TiMn2 Laves phase, -1% biaxial strain in the (0001) plane by DFT-PBE → lattice parameter a 4.682 Å, lattice parameter c 7.883 Å, calculated density 7.002 g/cm³, ⟨dNN⟩ 2.452 Å, shortest Ti–neighbor distance in the first coordination shell 2.749 Å, first-shell Ti bond distance (max.) 2.942 Å [measured: unstrained TiMn2 (C14, P63/mmc): a = 4.832, c = 7.93 Å]